- Si(111), with one H on each top Si atom, band of the C-C stretch of CH3 bonded to C (mixed with the N-C stretch of CH2 bonded to C and N; the lower in wavenumber of 2 such; 3 modes per cell) at the reacting site after the step Si-H* + Hf(NEtMe)4 → Si-Hf(NEtMe)3* + HNEtMe, 1.2 nm² cell: r²SCAN+rVV10 (remark: the product may have lower forms) harmonic vibrational frequency of the band's lowest mode 893 cm^-1, ν̃_harm of the band's highest-wavenumber component 904 cm^-1
- α-cristobalite SiO2(101) with 4.9 single silanols per nm², band of the bend of CH bonded to two C and Hf (mixed with the C-C stretch of CH bonded to two C and Hf; the highest in wavenumber of 7 such; 2 modes per cell) at the reacting site after the step O-H* + Hf(MeCp)2Me(OMe) → O-Hf(MeCp)Me(OMe)* + MeCpH, 1.6 nm² cell: r²SCAN+rVV10 (remark: such values missed their lab check in r2SCAN+rVV10; the product may have lower forms) harmonic vibrational frequency of the band's lowest mode 1422 cm^-1, ν̃_harm of the band's highest-wavenumber component 1435 cm^-1